Simulation summary

Bi5Ru2O12 (#12)
functional: r²SCAN
density: 8.73 g/cm³
energy above competing phases: 22 meV/atom
cohesive energy: 4.29 eV/atom

FeNi7 (Fm-3m), interstitial Al
functional: r²SCAN
remark: with one Ni atom pushed out of its site, with the framework broken
binding energy of one added Al atom: -3.13 eV

cubic nickel oxide, neutral V(O)
functional: r2SCAN+U
change of the net moment by a vacancy: 0.00 μB

LiHfON (#109)
functional: derived from HSE06, and from the study of self-trapping (r2SCAN+rVV10, with the carrier's self-interaction removed), with any spin-orbit correction
calculated band gap, with any spin-orbit shift, less the depth of the self-trapped hole's level: 2.88 eV

La2Ir7 (R-3m)
functional: r²SCAN
shear modulus: 67 GPa
Young's modulus: 181 GPa

LaMg4Ag2 (#136)
functional: r2SCAN+rVV10
density: 4.72 g/cm³
energy above competing phases: -4 meV/atom
cohesive energy: 2.74 eV/atom
states at Fermi level: 0.47 per eV per atom

NbNi3 (Pmmn), (100) surface, no spin
functional: r2SCAN+rVV10
surface energy: 2.71 J/m2

HfPd3 (#221)
functional: r²SCAN
shear modulus: 91 GPa
Young's modulus: 237 GPa

(130)-oriented NdMg5Ni surface (#63), NSP calculation
functional: PBEsol
surface energy: 0.87 J/m2

Ag2HgSnTe3S (#8), neutral V(Te)
functional: r2SCAN+rVV10
change of the net moment by a vacancy: 0.00 μB

Hg3CdSe4 (#121)
functional: HSE06
calculated band gap: 0.23 eV

europium(III) iodide (#63)
functional: r2SCAN+rVV10
shear modulus: 9 GPa
Young's modulus: 24 GPa